Simulation summary

Task: estimate the HSE06 (relaxed in HSE06) result for interstitial O in a-InGaZnO4 cooled at a rate of 270 K ps⁻¹ (at a site where it rests at charge 0 as a peroxide ion, with O bonded to Zn at 2.02 Å, Ga at 2.06 Å, and O bonded to Ga at 1.98 Å, Zn at 2.03 Å, Fermi level at the conduction band minimum, against ½O2) (remark: a learned potential made the glass; not checked against measurements, and a related check on crystals missed; one site in one model; includes a lasting rearrangement of the glass).
Answer: formation energy at charge 0 0.52 eV, formation energy at charge -1 -0.59 eV and formation energy at charge -2 -1.97 eV

Q: What does HSE06 ΔSCF on r²SCAN+rVV10 geometries give for a surface Si atom (bonded to H and 3 O; 1.4 Å below the adsorbate-free surface's top heavy atom) beside reacted SiH2I2 (split into HI2Si (on O) and H (on Si)) on dehydrated a-SiO2 (strained, exposed Si sites, 1.4 free OH nm⁻²) (0.69 nm⁻² coverage) (remark: its lab check passed, but had no case like this; one small patch, and a learned potential made the glass; the surface is metastable, as it has a lower form; other products may be lower)?
A: The silicon 2p3/2 ionisation energy referred to the adsorbate-free surface's vacuum level after calibration against a single measured line is 108.52 eV and the Si 2p3/2 relative binding energy (substrate line set to zero) is -0.34 eV.

Task: estimate the transition-state theory on rev-vdW-DF2//r²SCAN+rVV10 result for the ligand transfer O* + Hacnac → O-H* + acnac* (acnac = 4-iminopent-2-en-2-olate), which hands acnac to a top Hf atom (originally bonded to 5 O) on clean amorphous HfO2 surface (A = 1.19 nm² per surface cell) (remark: not checked against measurements; one patch of a glass that a learned potential made).
Answer: log10 of the first-order rate constant in s⁻¹ for reaction of the adsorbed reactant at 150 °C 9.2, log10 of the first-order rate constant in s⁻¹ for reaction of the adsorbed reactant at 250 °C 9.8 and log10 of the first-order rate constant in s⁻¹ for reaction of the adsorbed reactant at 350 °C 10.3

Task: estimate the r²SCAN+rVV10//rev-vdW-DF2 result for the elementary step RuO(C6H6)* + * → Ru(C6H6)* + O* on Ru(10-15) (remark: this method puts whole depositions too far uphill; a bond is so stretched that an adsorbate may be little more than its pieces).
Answer: reaction energy at infinite separation of the adsorbed species -0.61 eV